{"formula": "the (211) surface of antipolar orthorhombic (Pbca) HfO2", "case": "long axis a, with water at a chemical potential of -1.5 eV from a free molecule's energy at 0 K, lowest termination found", "xc": "r2SCAN+rVV10", "remark": "this method missed its lab check", "surface energy [J/m²]": 1.59}
{"formula": "(001) surface of rutile (P42/mnm) TiO2", "case": "bare, lowest termination found", "xc": "r2SCAN+rVV10", "remark": "not checked against measurements", "surface energy [J/m²]": 1.71}
{"formula": "(100) surface of antipolar orthorhombic (Pbca) Hf0.5Zr0.5O2", "case": "long axis a, bare, lowest termination found", "xc": "r2SCAN+rVV10", "remark": "not checked against measurements", "surface energy [J/m²]": 2.10}
{"formula": "(100) surface of antipolar orthorhombic (Pbca) ZrO2", "case": "long axis a, with water at a chemical potential of -1.0 eV from a free molecule's energy at 0 K, lowest termination found", "xc": "r2SCAN+rVV10", "remark": "this method missed its lab check", "surface energy [J/m²]": 1.11}